First-principles data

| crystal | space group | case | functional | calculated energy band gap [eV] | experimental value |
|---|---|---|---|---|---|
| Ta2CSeTe | - | two-dimensional crystal, two layers, parallel, Te over Ta | rev-vdW-DF2 | 0.0 | - |
| Ca4Zn2Al | R-3m | - | PBEsol | 0.0 | - |
| Ti2Rh | C2/m | - | PBEsol | 0.0 | Ti2Rh (phase not stated): band gap 0 eV (a metal, no gap) |
| ZrTiCo4 | F-43m | - | mBEEF | 0.0 | - |
| Al2NbVO8 | Pmma | 2 + 2 superlattice | PBEsol | 3.0 | - |
| Ti2Zn3Rh3 | R-3m | 1 + 1 superlattice | r2SCAN+rVV10 | 0.0 | - |
| PtPdNiAl | Pmmm | - | OFR2 | 0.0 | - |
| ZrVCN | Pmma | - | LDA | 0.0 | - |
| Cs2HfF4Br2 | C2/m | - | M06-SX | 6.4 | - |
| Zr2WAu | P4/mmm | - | r²SCAN | 0.0 | - |
| ZrTiTa2V4Ge4 | Pmm2 | 1 + 1 superlattice | AM05 | 0.0 | - |
| MgZn3Hg2TeSSe4 | Cm | 2 + 2 superlattice | PBEsol | 0.3 | - |
| wurtzite magnesium sulfide | P6_3mc | - | HISS | 5.1 | - |
| hcp niobium | P6_3/mmc | - | HSE06 | 0.0 | Nb (Im-3m): band gap 0 eV (a metal, no gap) |
| GaAlSeS | P3m1 | - | rev-vdW-DF2 | 1.3 | - |
| LaAlTe2 | Pm | - | HSE06 | 0.7 | - |
| Zn2SeS | P4/mmm | 1 + 1 superlattice | HSE06 | 0.0 | - |
| PbSnSe2 | - | two-dimensional crystal, two layers, turned 180°, Pb over Se | HSE06 | 0.0 | - |
| AlS | I4/mmm | - | PBE0 | 1.9 | - |
| Hf4C2TeSe | R3m | 1 + 1 superlattice | HSE06 | 0.0 | - |
| AlSiP | P3m1 | - | HSE06 | 1.7 | - |
| MnFeNi4GaSi | P4mm | 2 + 2 superlattice | HSE06 | 0.0 | - |
| ZrSeS | R-3m | 2 + 2 superlattice | HSE06 | 1.2 | ZrSeS (P-3m1): band gap 1.46 eV (single crystal, n-type, approximate) |
| potassium niobate | Amm2 | - | HSE06 | 3.6 | - |